LAK on r2SCAN geometries gives an O atom (bonded to 1 In and 3 Zn; 3.59 Å from the defect) at an O vacancy (charge +2; the missing O was bonded to 4 Zn; nearest metals Zn at 1.9 Å, Zn at 2.2 Å, Zn at 2.5 Å, Zn at 2.5 Å and Zn at 3.3 Å) in amorphous oxide of In and Zn in the atomic ratio 1:5 (remark: such values missed their lab check; a learned potential made the glass) a ¹⁷O QCC (C_Q) of -2.11 MHz. DFT (r2SCAN) gives the Va_C–Ge_Si complex in 4H-SiC in P63mc, #186 (4H polytype, charge -2, on the C site with 4 Si at 1.89 Å and the Si site with 4 C at 1.89 to 1.90 Å, atom: C with 3 Si at 1.86 to 1.88 Å and 1 Ge at 2.04 Å, 2.0 Å from the defect) a net Bader charge on C in the ground state of -2.47 e and a defect-induced change in the Bader charge on carbon of 0.30 e. PBEsol ΔSCF on HSE06 geometries predicts that a Hf atom (bonded to 5 O at 2.00 to 2.63 Å and 1 Hf at 3.24 Å; 1.7 Å from the defect's centre; 1.1 Å into the monoclinic HfO2 from the interface) at an O vacancy (charge 0; 0.7 Å into the monoclinic HfO2 from the interface) in a stack of amorphous SiO2 with a monoclinic HfO2(001) overlayer (remark: atoms' shifts narrowly missed their lab check; one small model of the interface; the frozen core made Hf's shifts 21% too large in test molecules) has a Hf 4f XPS chemical shift from the mean line inside the monoclinic HfO2 layer of the defect-free stack of -0.50 eV, a Hf 4f core-level shift in the initial-state approximation, referenced to the average over interior sites of defect-free m-HfO2 of -0.17 eV and a Hf 4f final-state shift relative to the mean line of the defect-free monoclinic HfO2 interior of -0.33 eV. hybrid DFT (HSE06) gives the F_O–B_Si complex in sinoite (Si2N2O) (minimum-energy configuration at every charge state) (remark: not checked against measurements) a lowest principal value of the force dipole tensor at defect charge q = 0 (positive when it dilates the crystal) of -6.8 eV, a middle principal value of the elastic dipole tensor Pij at q = 0 (positive = expands the crystal) of -3.7 eV and an elastic dipole tensor, max. principal value (q = 0, > 0 for expansion) of 4.8 eV. LAK ΔSCF on r2SCAN geometries gives the nearest metal to an H on metal at an O vacancy holding one H (charge -1; with two electrons trapped on metals) in amorphous oxide of In and Ga in the atomic ratio 3:1 (remark: not checked against measurements; a learned potential made the glass; without the cell's charged background, about 0.2 eV higher per unit of positive charge; most sites may ionize in a larger cell; some sites aren't minima in HSE06; most sites are probably less stable than at charge +1) a mean In 3d core-level binding-energy shift over 7 In sites (relative to the In mean in the defect-free film) of -0.02 eV, an In 3d CLS (min. of 7 In sites, site BE minus average In BE in the defect-free film) of -0.54 eV, an In 3d core-level binding energy shift relative to the In average in the defect-free film (maximum over 7 sites where the atom is In) of 0.53 eV, an average In 3d binding energy of the 3 sites bonded to 4 O and 1 H minus the average for In in the defect-free film of 0.01 eV and an average In 3d binding energy of the 4 sites bonded to 5 O and 1 H minus the average for In in the defect-free film of -0.04 eV. hybrid DFT (HSE06) predicts that a Ge atom (bonded to 1 Si at 2.42 Å and 2 Ge at 2.48 to 2.53 Å; 2.0 Å from the defect's centre; 1.8 Å into the Si0.5Ge0.5 from the interface) at a Si vacancy (charge -2; 0.7 Å into the Si0.5Ge0.5 from the interface) in a stack of pseudomorphic Si0.5Ge0.5/Si(001) (remark: one small model of the interface) has a ground-state intrinsic atomic orbital charge q_IAO of Ge of -0.16 e. HSE06 ΔSCF on r2SCAN geometries predicts that an O atom (neighbours Ga at 1.98 Å (which has 4 O), Ga at 2.16 Å (6 O), In at 2.19 Å (6 O), In at 2.24 Å (5 O); 2.29 Å from the defect) at an O vacancy holding one H (charge +1; as H on metal; the missing O was bonded to 1 In and 2 Ga; nearest metals Ga at 1.8 Å, Ga at 2.0 Å, In at 2.6 Å, In at 3.3 Å and In at 3.3 Å) in amorphous oxide of In and Ga in the atomic ratio 2:1 (remark: not checked against measurements; a learned potential made the glass; without the cell's charged background, about 0.2 eV higher per unit of positive charge) has an O 1s core-level binding energy shift relative to the O average in the defect-free film of 0.46 eV. HSE06 on r2SCAN geometries predicts that a Ga atom (bonded to 4 O at 1.82 to 1.87 Å) in amorphous In-Ga-Zn oxide (In:Ga:Zn = 1:4:1) (defect-free, quenched sample 3) (remark: such values missed their lab check; a learned potential made the glass) has a ⁷¹Ga quadrupolar coupling constant C_Q of 16.3 MHz.